hydroxylated α-cristobalite SiO2(101) (single silanols, 4.9 OH/nm²), band of the O-H stretch of OH bonded to Ru and Si (one mode per cell) at the reacting site before the step O-Ru(C5H5)* + HCOOH → O-Ru(O2CH)* + CpH (earlier: RuCp2 binds at O-H and loses Cp as CpH), 1.6 nm² per periodic cell / r²SCAN+rVV10 (remark: not checked against measurements) / IR intensity per cell with the field normal to the surface: 8.1 km/mol